Computed values

With r²SCAN, we obtain for Zr3Pd4Bi2Sb2 (I-42m) (at 600 K) a median mean free path of heat-carrying phonons of 52 nm, a median group speed of heat-conducting phonon modes of 2.0 km s⁻¹ and a median relaxation time of heat-carrying phonons of 20 ps.
Calculations on gallium sulfide (GaS<sub>2</sub>) (P-1) with r2SCAN+rVV10 and r2SCAN yield a position of the strongest infrared absorption band of 274 cm-1, a band strength A of the most intense IR absorption of 211 km/mol, a summed IR intensity ΣI_IR of 684 km/mol and a maximum polar-mode LO frequency ω<sub>LO</sub> of 416 cm-1.
With r²SCAN, we obtain for strontium silver oxide (Sr<sub>5</sub>Ag<sub>2</sub>O<sub>8</sub>) (I4/mmm) (evaluated at temperature T = 300 K) an a-axis phonon thermal conductivity κ<sub>ph</sub> of 4.3 W/m-K, a lattice thermal conductivity along the b axis of 4.3 W/m-K and a κ<sub>L</sub> along c of 5.0 W/m-K.
With r²SCAN, we obtain for SnSiF<sub>6</sub> (C2/c) a position of the strongest infrared absorption band of 584 cm-1, a band strength A of the most intense IR absorption of 726 km/mol, a summed IR intensity ΣI_IR of 3508 km/mol and a maximum polar-mode LO frequency ω<sub>LO</sub> of 850 cm-1.
Calculations on Ca2BiVO6 (Cmc21) (at 300 K) with r²SCAN yield an a-axis lattice thermal conductivity of a single 100 nm grain of 1.3 W/m-K, an intragranular κ<sub>lat</sub> along the b axis (grain size 100 nm) of 0.89 W/m-K and a κ<sub>L</sub> along c in a single 100 nm grain of 2.0 W/m-K.
With r²SCAN, we obtain for Zn(OH)F (Pnma) (evaluated at temperature T = 300 K) a phonon frequency below which 50% of the heat is carried for a grain size of 100 nm of 76 cm-1 and a phonon frequency below which 90% of the heat is carried for a grain size of 100 nm of 195 cm-1.
Calculations on n-type carriers in half-Heusler ErAuSn (F-43m) with HSE yield an absolute Seebeck coefficient S(T = 900 K) at doping level N = 1e+18 cm⁻³ of -3 μV/K, an absolute Seebeck coefficient S(T = 900 K) at doping level N = 1e+19 cm⁻³ of -30 μV/K, an absolute Seebeck coefficient S(T = 900 K) at doping level N = 1e+20 cm⁻³ of -173 μV/K and an absolute Seebeck coefficient S(T = 900 K) at doping level N = 1e+21 cm⁻³ of -87 μV/K.
With r²SCAN, we obtain for kappa-Al<sub>2</sub>O<sub>3</sub> (evaluated at temperature T = 600 K) a phonon frequency at which cumulative κ<sub>lat</sub> reaches 50% of the total of 110 cm-1 and a phonon frequency at which cumulative κ<sub>lat</sub> reaches 90% of the total of 393 cm-1.
Calculations on FeTi<sub>2</sub>O<sub>2</sub>(PO<sub>4</sub>)<sub>2</sub> (P2<sub>1</sub>/c) (evaluated at temperature T = 300 K) with r2SCAN+U yield a 3rd-order/2nd-order force ratio in percent for thermal displacements with classical statistics of 13, a percentage share of four-phonon interactions in the scattering of heat-conducting phonons of 9 and a percentage of κ<sub>lat</sub> carried by phonon coherences of 18.
Calculations on PbNi(SeO<sub>3</sub>)<sub>2</sub> (Cmc2<sub>1</sub>) with HSE yield a high-frequency dielectric constant ε<sub>∞</sub> of 3.89, an index of refraction (n) of 1.97, a birefringence δ of 0.113, an electronic zero-frequency reflectivity R(0) of 0.107 and an α<sub>e</sub> of 17.0 Å³ per formula unit.
With r2SCAN+U, we obtain for NiRhTeO6 (P42nm) (at 600 K) a 3rd-order/2nd-order force ratio in percent for thermal displacements with classical statistics of 19, a percentage share of four-phonon interactions in the scattering of heat-conducting phonons of 6 and a percentage of κ<sub>lat</sub> carried by phonon coherences of 4.
With r²SCAN, we obtain for the XPS Te 3d signal of Hg<sub>4</sub>TeSe<sub>2</sub>S (I-42m) (reference: NiTe2, in space group 164) a Fermi-referenced E<sub>B</sub> of 572.06 eV, a shift in binding energy of -0.56 eV, an initial-state term of the binding energy shift ΔE<sub>B</sub> of -0.95 eV and a final-state contribution to the core-level shift of 0.40 eV.
Calculations on copper indium gallium telluride (Cu<sub>2</sub>InGaTe<sub>4</sub>) (I-42m) with r2SCAN+rVV10 and r2SCAN yield an isotropic average of the electronic dielectric tensor of 12.10.
With r2SCAN and r2SCAN+rVV10, we obtain for Zn5Te4S (Imm2) (remark: signs depend on the cell's orientation) a linear electro-optic coefficient r<sub>42</sub> of -3.31 pm/V, a linear electro-optic coefficient r<sub>23</sub> of -3.07 pm/V, a linear electro-optic coefficient r<sub>13</sub> of 2.94 pm/V, a linear electro-optic coefficient r<sub>51</sub> of 2.90 pm/V and a linear electro-optic coefficient r<sub>33</sub> of -0.07 pm/V.
Calculations on intermetallic YPt<sub>5</sub>Al<sub>2</sub> (I4/mmm) with r²SCAN yield an rms atomic displacement of yttrium per Cartesian direction at 298 K of 0.066 Å, an rms atomic displacement of platinum per Cartesian direction at 298 K of 0.069 Å and an rms atomic displacement of aluminum per Cartesian direction at 298 K of 0.072 Å.
With r2SCAN+rVV10, we obtain for Ba3Ag2Zn2P4 (P-3m1) a vibrational free energy at 50 K of 26 meV per atom, a vibrational free energy at 100 K of 21 meV per atom, a vibrational free energy at 200 K of -2 meV per atom, a vibrational free energy at 298 K of -36 meV per atom, a vibrational free energy at 600 K of -184 meV per atom and a vibrational free energy at 1000 K of -439 meV per atom.